First-principles data

1. MgTi2O2(PO4)2 (P21/c): DFT (r2SCAN) lattice contribution to the thermal conductivity along a at 300 K (Boltzmann transport, r2SCAN functional) 6.05 W/m·K, b-axis lattice thermal conductivity at 300 K from the Boltzmann transport equation with r2SCAN 5.46 W/m·K, c-axis phonon thermal conductivity κph at T = 300 K (Boltzmann transport equation, r²SCAN meta-GGA) 5.46 W/m·K, mean free path above which phonons carry half of the heat at 300 K (Boltzmann transport, r²SCAN) 27.6 nm, lattice contribution to the thermal conductivity at 300 K (directional average, single isotope per element, r2SCAN + BTE) 5.83 W/m·K, four-phonon contribution to the total scattering rate of heat-carrying phonons at 300 K (BTE, r2SCAN) 8.0 %
2. CaPd4Ge2 (P42/mnm, No. 136): r²SCAN, with independent particles imaginary refractive index k of the film at 193 nm 1.40, n_film(193 nm) 1.50, film thickness required to reach an optical density of 3 at 193 nm 78 nm
3. MgGe(BO3)2 (R-3): DFT (r2SCAN) shear modulus G 107 GPa, Young's modulus of elasticity 265 GPa
4. YHf2N2 (Immm, No. 71), (103) surface: DFT (r2SCAN) surface energy per unit area 1.45 J/m^2